(10-10)-oriented ZrNi2Si surface (P63/mmc), 3.4 Å film | MACE-MPA-0 (machine-learned potential) | γ_surf 2.7 J m⁻²
AgIn3As2Te2 (P-4m2), Ga replacing In (next to 2 As and 2 Te), 1 in 12 | SCAN+rVV10 (remark: doubtful: it includes the strain energy of another functional's geometry) | substitutional energy 0.1 eV
V3Al2C (P4132) | DFT-HSE06 | ΔEf -0.5 eV per atom
Mg2Co3CuO8 (R3m), Ir replacing Co, 1 in 6 | DFT-PBEsol (remark: doubtful: the moment doesn't fit the electron count, so bands are partly filled on this k-mesh) | calculated largest spacing between adjacent energy levels near the Fermi level 0.298 eV | calculated HOMO-LUMO energy gap ΔEHL 0.000 eV
In5N2As2Sb (R3m), (11-20) surface, 8.0 Å film | DFT-PBEsol | ionisation energy 4.6 eV
MnPdPt3Zn3 (Pmmm) | DFT (LDA) (remark: doubtful: it includes the strain energy of another functional's geometry) | enthalpy of mixing ΔH_mix from the Pmmm end members MnPd4Zn3 and MnPt4Zn3 -13.51 meV atom⁻¹
(10-10)-oriented K2AgNiBr6 surface (R-3), 6.3 Å film | DFT (LDA) | ionisation energy 6.1 eV
(10-11)-oriented CoCu surface (R-3m), 8.5 Å film | HISS (remark: doubtful: it includes the strain energy of another functional's geometry) | γ_surf 1.4 J m⁻²
kesterite Cu2ZnSnSe4 (I-4), B substituting for Sn, 1 in 4 | DFT-HSE06 | calculated largest spacing between adjacent energy levels near the Fermi level 0.972 eV | calculated HOMO-LUMO energy gap ΔEHL 0.000 eV; vs measured: undoped Cu2ZnSnSe4 (I-4): band gap 1.0 eV (direct)
LaLu3Co2Sn5 (Cm) | DFT-PBEsol | ΔEf -0.6 eV per atom
(010)-oriented KGa surface (Pnma), 8.9 Å film | DFT-PBEsol | γ_surf 0.5 J m⁻²
(100)-oriented CsO2Cl surface (Cmcm), 9.7 Å film | DFT-HSE06 | ionisation energy 5.8 eV
chromium(III) nitride (CrN) (P63/mmc), (11-20) surface, 6.6 Å film | DFT-r2SCAN (remark: doubtful) | DOS within ~0.2 eV of EF 0.440 states/eV per atom | spin polarization ratio near the Fermi energy 2.52 % | max. atomic spin moment ms 2.307 μ_B
(100)-oriented Co2PtSi2 surface (P4/mbm), 16.5 Å film | r²SCAN-L (remark: doubtful: it includes the strain energy of another functional's geometry) | γ_surf 1.9 J m⁻²
Zn3Al2Te6 (R3), neutral Al vacancy (site 2 of 2), 33-atom cell, from the pure elements | DFT-PBEsol | defect formation enthalpy ΔHf 3.0 eV
Mn2Hf3S8 (C2/m) | GAM | max. atomic spin moment ms 4.471 μ_B
BaSrCa4P2Sb2 (I4mm) | AM05 | ΘD (elastic) 186.7 K
Mg3VRh4 (P4/mmm) | HISS | calculated energy band gap 0.0 eV
La4InGa2 (R-3m), Si replacing In, 1 in 4 | DFT-r2SCAN | DOS within ~0.4 eV of EF 0.876 states/eV per atom
Nb6CuPb (Pm-3) | optPBE-vdW | DOS within ~0.4 eV of EF 1.272 states/eV per atom
(010)-oriented CdZn3Se2Te2 surface (Cm), 10.5 Å film | DFT-PBEsol | ionisation energy 5.4 eV
RuRhNi3 (Cm) | PET-OMat-S (machine-learned potential) | Voigt–Reuss–Hill shear modulus 102.6 GPa | Young's modulus (Voigt–Reuss–Hill average) 267.0 GPa | highest phonon frequency at q = 0 for the cell used in the calculation 252.3 cm^-1 | Poisson's ratio (Voigt–Reuss–Hill average) 0.301 | polycrystalline longitudinal elastic wave velocity vl 5.868 km/s | aggregate shear-wave velocity VS 3.129 km/s
Nb3CN2 (Immm), (001) surface, 9.4 Å film | DFT-PBEsol | γ_surf 2.1 J m⁻²
TlI3 (Pnma), (010) surface, 6.2 Å film | DFT-PBEsol | γ_surf 0.1 J m⁻²
NiAl8 (I4/mmm), Si substituting for Al (next to 11 Al and 1 Ni), 1 in 24 | DFT-PBEsol (remark: doubtful) | substitutional energy 0.2 eV
ZrAgAl (Cmcm) | rev-vdW-DF2 | DOS within ~0.2 eV of EF 0.471 states/eV per atom
L10 NbIr, Hf replacing Nb, 1 in 16 | r²SCAN+rVV10 | substitutional energy -0.6 eV
HfZrCS (R3m), neutral S vacancy, 28-atom cell | r²SCAN+SOC | DOS within ~0.4 eV of EF 0.217 states/eV per atom
(110)-oriented Ba8AuIn2 surface (C2/m), 11.2 Å film | r²SCAN+SOC | γ_surf 0.4 J m⁻²
johachidolite (CaAlB3O7), neutral B vacancy (site 1 of 2), 48-atom cell | r²SCAN+D3(BJ) | total magnetization of the cell 3 μ_B | max. atomic spin moment ms 0.510 μ_B
MgLa2Ir4Si3 (C222), Ru replacing Ir (site 2 of 3), 1 in 12 | HISS | DOS within ~0.4 eV of EF 0.412 states/eV per atom
(110)-oriented AuZn2Ga surface (P4/mmm), 7.4 Å film | DFT-PBEsol | work function φ 4.5 eV